{"formula": "RbAg2Au3", "sg": "P6/mmm", "xc": "r²SCAN", "incompressibility [GPa]": 77}
{"formula": "Li2PdSn", "sg": "F-43m", "case": "(110) surface", "xc": "r²SCAN", "remark": "on (110), next to Pd", "r2SCAN activation energy for H2 dissociation from the gas phase [eV]": 0.26, "r2SCAN transition-state energy for H2 dissociation [eV]": 0.26}
{"formula": "LiHf2N3", "sg": "C2/m", "xc": "r²SCAN", "ρ [g cm⁻³]": 9.90, "signed distance to the hull of all other phases (positive above) [meV/atom]": 44, "cohesive energy (E_coh) [eV atom⁻¹]": 6.51}
{"formula": "Th2CAs", "sg": "P63/mmc", "xc": "r2SCAN+rVV10", "incompressibility [GPa]": 125}
{"formula": "CoMn2O6", "sg": "P42/mnm", "xc": "r2SCAN+U", "ρ [g cm⁻³]": 5.42}
{"formula": "rock salt PbTe", "xc": "r²SCAN", "incompressibility [GPa]": 42, "measured": "bulk modulus = 41.3 GPa (cubic, from elastic constants)"}
{"formula": "ZnHf2O5", "sg": "Cmcm", "xc": "HSE06", "computed E_g (direct) [eV]": 5.71, "ρ [g cm⁻³]": 7.77, "signed distance to the hull of all other phases (positive above) [meV/atom]": 66}
{"formula": "YWO4", "sg": "P2/c", "xc": "r²SCAN", "computed VBM–CBM gap [eV]": 0.43}
{"formula": "K2Cu3Ni6O18", "sg": "Cmcm", "xc": "r²SCAN", "remark": "the magnetic order is undecided", "largest atom-resolved magnetic moment [μ_B]": 0.98, "magnetization [T]": 0.00, "energy gain of the FM state over the most stable alternative spin configuration [meV per magnetic atom]": -5}
{"formula": "RuIrF6", "sg": "R-3", "xc": "r²SCAN", "formation enthalpy [eV atom⁻¹]": -1.70}
{"formula": "GaO", "sg": "Pbca", "xc": "rev-vdW-DF2", "mean atomic volume [A^3/atom]": 14.7}
{"formula": "PdTi9O20", "sg": "I-4", "xc": "r²SCAN", "formation enthalpy [eV atom⁻¹]": -3.00}
{"formula": "Pd2ZnAl", "sg": "Fm-3m", "xc": "r²SCAN", "formation enthalpy [eV atom⁻¹]": -0.75}
{"formula": "SnO(SO4)", "sg": "C2/c", "xc": "HSE06", "electron complexity factor (HSE06)": 1, "smallest principal electron effective mass (HSE06) [m_e]": 0.47, "effective mass m* of electrons along the axis of largest mass from the HSE06 hybrid functional [m_e]": 0.72, "HSE06 minimum direct CB1–CB2 splitting near the CBM [eV]": 2.74, "assured HSE06 conduction-band complexity factor": 1, "assured DOS mass m_d* for electrons from HSE06 [m_e]": 0.61}
{"formula": "Na2Mo4O13", "sg": "P-1", "xc": "HSE06", "computed E_g (direct) [eV]": 3.80}
{"formula": "Ba2CuWO6", "sg": "I4/mmm", "xc": "r²SCAN", "incompressibility [GPa]": 129}